DFT results

When arsenic on the germanium site in Hf3Ge2 (P4/mbm) (substituted fraction x = 1/12) is calculated with PBE, the density of states within about 0.4 eV of the Fermi energy is 0.604 states/eV per atom.